Computed values

La2Pt6Pd2P (Cm), neutral native La interstitial, 33-atom cell by r2SCAN → largest shift of a host atom 2.691 Å
Ba2LaHfO6 (C2/m), neutral native Hf interstitial, 30-atom cell by r2SCAN → largest shift of a host atom 1.113 Å